r2SCAN ΔSCF on r2SCAN+rVV10 geometries run on OH-terminated amorphous InGaZnO4 (6.9 OH nm⁻²), C atom (bonded to H, 2 C and Mg; C-C 1.42 Å, C-Mg 2.34 Å; one of 5 alike) of intact adsorbed MgCp2, at a coverage of 0.86/nm² (remark: its lab check passed, but had no case like this; one small patch, and a learned potential made the glass; the surface is metastable, as it has a lower form; partly dissociated, with a bond stretched by over 18%; a bond of the surface opens) finished: C 1s core ionization energy (relative to the vacuum level of the surface with no adsorbate, calibrated using one experimental peak) = 288.54 eV